DFT results

aqueous oxidation of the Si-Ge bond of Si(OH)2-Ge on an edge of a ten-atom cage cut from silicon and capped with H, as on a (100) face, with Si elsewhere (a cluster model of SiGe) by H2O2, 3 additional explicit water molecules, 1 M etchant, stepwise oxidation; LC-ωPBE-D3(BJ)/SMD//B3LYP-D4 (remark: this method missed its lab check; ωB97M-V's barriers for Ge and SiGe are far above those from measured etch rates); Gibbs free energy barrier at 25 °C (largest rise from the reactants or any preceding minimum): 102.1 kJ mol⁻¹; log10 k (Eyring, per bond, k in s⁻¹, 25 °C, 1 M etchant): -5.1
fluorinated (111)-oriented slab of bixbyite Y$_{2}$O$_{3}$ with 3.1 × 10¹⁴ fluorine atoms per cm², reaction Y* + F* + CH3OH(g) → Y(OCH3)* + HF(g) at a top Y atom (originally bonded to 3 O and 3 F), 1.94 nm^2 surface supercell; HSE06-D3(BJ)//r²SCAN+rVV10 (remark: not checked against measurements); energy of reaction for ligand uptake: 0.47 eV
Si3 Ti5 (P6$_{3}$/mcm, No. 193), point defect F$_\text{i}$, F$_{2}$ partial pressure of 1 bar, provided no compound precipitates; PBEsol on rescaled r²SCAN geometries (remark: not checked against measurements; beyond the dilute limit, so only a formal value); log10 of the equilibrium concentration of dissolved F in atoms per host atom at 100 °C: 48.1; log10 of the equilibrium concentration of dissolved F in atoms per host atom at 400 °C: 24.5; log10 of the equilibrium concentration of dissolved F in atoms per host atom at 800 °C: 13.7
amorphous HfO2 with 6.7 OH per nm², then modified (OH replaced by Br: 0.8 per nm²), recoil ejection of HfBr from the surface, kick along the outward normal to the group HfBr as a whole, which has 6 Hf-O bonds to the surface and whose Hf lies 2.37 Å below the highest atom, 1.19 nm² cell at 0 K; r2SCAN (remark: not checked against measurements; a learned potential made the glass); energy required to fully detach neutral HfBr without re-optimisation of either fragment: 20.94 eV
Hf1 O4 Si1 (I4$_{1}$/amd, No. 141), (P$_\text{Si}$ + Va$_\text{O}$) complex, in the q = -3 charge state; r2SCAN (remark: such values missed their lab check, which had only other elements; the frozen core may make Hf's shifts 10 to 20% too large); ΔE$_{B}$(Hf 4f) w.r.t. perfect bulk (initial-state approx., 1 atom, 2.6 Å from defect center): -1.76 eV; ΔE$_{B}$(Hf 4f) w.r.t. perfect bulk (initial-state approx., 1 atom, 3.0 Å from defect center): -1.62 eV; ΔE$_{B}$(Hf 4f) w.r.t. perfect bulk (initial-state approx., 1 atom, 3.1 Å from defect center): -1.23 eV; ΔE$_{B}$(Hf 4f) w.r.t. perfect bulk (initial-state approx., 1 atom, 3.9 Å from defect center): -1.40 eV; ΔE$_{B}$(Hf 4f) w.r.t. perfect bulk (initial-state approx., 1 atom, 4.0 Å from defect center): -1.63 eV
reaction Zr(cyclo[CCHCHCHCH])Cl3* → ZrCl3* + cyclo[CCHCHCHCH]* on Si-terminated ZrSi2(021) (axes c < a < b); optB88-vdW//rev-vdW-DF2 (remark: this method puts whole depositions too far uphill); reaction energy with each species adsorbed separately: -0.18 eV
adsorbate-free β-Ga$_{2}$O$_{3}$(010), etch step CH3F(g) → CH3 (on 1 O) + F (on 2 Ga), with the surface's Ga-O parted (CH3F breaking its C-F bond), supercell cross-section 1.37 nm²; HSE06-D3(BJ)//r²SCAN+rVV10 (remark: not checked against measurements; the surface is metastable, as it has a lower form); activation barrier relative to the adsorbed reactants: 1.67 eV; relative TS energy (separated reactants = 0): 0.92 eV; E$_{a}$ (reverse): 2.89 eV
Mn substituting for Al at the coincidence interface of RhAl(110) with O-terminated α-quartz SiO2(0001), substituting on the most open Al site, one solute atom per 1.25 nm², matched at 10:6 surface cells, rotated by 0°, SiO2 strained by 0.9% and -1.1%; r2SCAN (remark: not checked against measurements; an idealized interface, with no sites tried inside the SiO2; the partner has distorted); segregation energy E$_{seg}$ (zero: solute substituting in bulk RhAl, negative: bound): 0.47 eV
sulfur interstitial in the subsurface region of Ta(110), 1.6 S nm⁻², minimum-energy subsurface site no deeper than 2.15 Å; rev-vdW-DF2 (remark: this method missed its lab check on pure metals; a host atom moved far off its site); S absorption energy relative to H$_{2}$S(g) − H$_{2}$(g) (negative if exothermic): -0.35 eV; energy relative to the S adatom: 3.11 eV
a shorted capacitor of wurtzite Ga0.67Sc0.33N (0001) between Mo(110) electrodes, 8 cation planes thick, ordered alloy with zigzag chains of the rarer cation, bcc Mo strained to fit the film, single domain; r²SCAN+rVV10 (remark: not checked against measurements; the electrode is strained by up to 5.2%; an interface reacted); out-of-plane polarization change ΔP$_{z}$ from the layered hexagonal phase to the film-center structure at zero field: 116.5 μC/cm²; displacement field D in the middle of the film: 116.9 μC/cm²; out-of-plane strain at the film centre with respect to bulk constrained to the same in-plane lattice: 0.3 %
H-covered Si(001)-2×1, band of the rock of SiH2 bonded to two Si (one mode per cell) at the reacting site before the step H* + H* → H2(g) (with one atom from each of two neighbouring top atoms that aren't dimerised (SiH-H and SiH-H); each site atom also has an outer H), 2.4 nm² cell; PBEsol (remark: not checked against measurements; less sure, as it couples to atoms that were held; rough, from few k-points); IR intensity per cell summed over both in-plane directions: 18 km/mol
N1 Nb2 (P$\bar{3}$1m, No. 162), point defect Rh$_\text{i}$; RPBE on r²SCAN geometries (remark: not checked against measurements; a lower, disordered structure isn't counted); solution energy of Rh relative to bulk Rh: 5.14 eV
hydroxylated α-cristobalite SiO$_{2}$(101) (single silanols, 4.9 OH/nm²), band of the antisymmetric C-H stretch of CH3 bonded to N (the lower in wavenumber of 2 such; 4 modes per cell) at the reacting site after the step O-SiMe3* + SiH(NMe2)3 → O-SiH(NMe2)2* + SiMe3(NMe2) (earlier: SiMe3(NMe2) binds at O-H and loses NMe2 as HNMe2), supercell cross-section 1.6 nm²; r²SCAN+rVV10 (remark: such values missed their lab check in r2SCAN+rVV10; the product may have lower forms); ω$_{harm}$ (lowest mode of the band): 3004 cm⁻¹; harmonic vibrational frequency of the band's highest mode: 3047 cm⁻¹; harmonic wavenumber ν̃ probed by a surface-normal electric field: 3008 cm⁻¹; harmonic IR band position for light polarized parallel to the surface: 3025 cm⁻¹
the aqueous cleavage of the Si-N bond of Si(NH2)F2-NHSiH3 (a cluster model of silicon nitride) by HO2⁻ (keeping its O-O bond), 3 further explicit waters, etchant at 1 mol/L, associative path; B3LYP-D4/C-PCM (remark: this method missed its lab check; ωB97M-V's Si-N barriers are far below those from measured etch rates); G(top) − G(bottom) at 25 °C for the two points that set the ωB97M-V barrier: 39.3 kJ mol⁻¹
the gas-phase dissociation VEt3(OH)⁻ → VEt3⁻ (rearranged) + OH; ωB97M-V//ωB97X-D3(BJ) (remark: not checked against measurements); 0 K dissociation energy: 4.86 eV
C (Fd-3m), Se on C's site, net spin 0 μB at charge 0 and 1 μB at charge -1, in a metastable form at charge 0; HISS; generalized coordinate change ΔQ, charge states 0/-1: 0.82 amu^½ Å; largest atom displacement on changing charge state, 0/-1: 0.11 Å